Pd2Ni2GeTi (P4mm, No. 99) by BEEF-vdW → density of states within about 0.2 eV of the Fermi energy 0.462 states/eV per atom
Ca5In4Al (P4/mmm, No. 123) by M06-SX → density of states within about 0.2 eV of the Fermi energy 0.308 states/eV per atom